Crystal  Space group  Case  Method  Remark  Result
CsCoO2  #227  -  DFT-HSE06  doubtful: it includes the strain energy of another functional's geometry  ΔHf -1.3 eV/atom
Y4Ag4Se3STe4  #6  +5.4% shear strain between [001] and [010]  DFT-HSE06  -  ⟨dNN⟩ 2.815 Å; shortest bond length from Se to its first coordination sphere 2.762 Å; maximum distance from Se to its first-shell neighbors 3.421 Å
ZrRuSi  #189  +1.5% uniaxial strain along [11-20]  DFT-PBEsol  -  refractive index at 193 nm 2.007; extinction coefficient k at 193 nm 1.904
Mg3ZnPb2S4Se2  P1  +1.5% biaxial strain in the (001) plane, other dimensions held  DFT-r2SCAN  -  electron effective mass 0.60 m0